Simulation summary

Task: estimate the r²SCAN+rVV10 result for BiSc3Te6 [C2/m].
Answer: density 5.88 g/cm³, energy above competing phases 40 meV/atom and cohesive energy 4.13 eV/atom

Task: estimate the r²SCAN result for Ba3BiAs [Cmcm].
Answer: electronic permittivity by r2SCAN 8.67